Q: What does r2SCAN meta-GGA give for CsCdInBr2Cl4 (space group No. 5)?
A: The average distance from the Cd site to its 6 nearest neighbors is 2.687 Å.